Calculated properties

Mg2Cd2P2BrCl (space group C2)
functional: GGA-PBE
shortest distance from Cl to its first shell of neighbours: 2.442 Å
longest distance from Cl to its first shell of neighbours: 2.442 Å

CuGaAsCl (space group Cc)
functional: GGA-PBE
shortest distance from Cl to its first shell of neighbours: 2.307 Å
longest distance from Cl to its first shell of neighbours: 2.626 Å

TaMoAs2Cl2 (space group Cm)
functional: PBE+D3(BJ)
shortest distance from Cl to its first shell of neighbours: 2.439 Å
longest distance from Cl to its first shell of neighbours: 2.497 Å

AuScCl4 (space group C2/m)
functional: PBE+D3(BJ)
shortest distance from Cl to its first shell of neighbours: 2.502 Å
longest distance from Cl to its first shell of neighbours: 2.609 Å